Simulation summary

Formula  Symmetry  Case  experiment  Functional  Remark  Result
Ta2VC3  P-3m1  -  -  PET-OMat-S (machine-learned potential)  without LO-TO splitting  top zone-centre optical mode 630 cm-1
cubic HfPdAl  F-43m  in the unit cell of HfAuAl  -  optB88-vdW  -  density of states N(E) averaged over approximately EF ± 0.2 eV 1.782 states/eV per atom; mean carrier speed at the Fermi energy 1.505 10⁵ m/s
zinc-blende Sn0.5Ge0.5  -  at 4 gigapascals  -  PET-OMAD-S (machine-learned potential)  -  average volume per atom 26.6 Å³ per atom
orthorhombic MgSiN2  Pna21  +1% biaxial strain in the (010) plane  unstrained MgSiN2 (Pna21): band gap = 5.6 eV (X-ray emission and absorption)  HSE06@PBE  -  calculated band gap Eg 5.24 eV
tetragonal In  I4/mmm  -  -  PBEsol  doubtful  density of states N(E) averaged over approximately EF ± 0.4 eV 0.488 states/eV per atom
tetragonal HfO2  P42/nmc  -  HfO2 (phase not stated): formation enthalpy = -3.924 eV/atom (298 K)  LDA  -  enthalpy of formation -4.02 eV/atom
hexagonal AlB7N8  P-6m2  -  -  r2SCAN+rVV10  doubtful: it includes the strain energy of another functional's geometry  enthalpy of formation -1.22 eV/atom
monoclinic ordered Hf0.5Ti0.5MoC2  C2/m  -  -  LDA (VWN)  -  calculated band gap Eg 0.00 eV
orthorhombic VWO5  Pmn21  -  -  PBE  -  enthalpy of formation -2.20 eV/atom
ordered Ga0.5Al0.5Te  -  freestanding sheet, biaxially strained in plane by +0.8%  -  PBE+D3(BJ)  doubtful  E_vac − E_VBM 5.42 eV
sinoite (Si2N2O)  -  -  -  PBEsol  -  lowest q = 0 optical phonon frequency ν_opt (minus sign if imaginary) 177.8 cm-1
rhombohedral NbRe3S4Te4  R3m  -  -  PET-MAD-S 1.6 (machine-learned potential)  -  elastic constant C44 20.42 GPa; Voigt-Reuss-Hill Poisson ratio ν_VRH 0.321; longitudinal sound speed in the polycrystalline material 3.480 km s⁻¹; polycrystalline transverse sound velocity 1.788 km s⁻¹; elastic-constant Debye temperature TD 212.3 K
tetragonal Li6ZnO4  P42/nmc  -  -  LDA (VWN)  -  calculated band gap Eg 3.55 eV
orthorhombic ZrGeO4  Cmmm  at 6 gigapascals  -  GW (G₀W₀@PBE)  -  calculated lowest direct bandgap 2.976 eV
orthorhombic ordered NaBiS1.5Se0.5  Imm2  -  -  PBE  -  average volume per atom 24.8 Å³ per atom
orthorhombic Sr3ZrHfTiO9  Amm2  at 12 gigapascals  -  rev-vdW-DF2  -  average volume per atom 12.7 Å³ per atom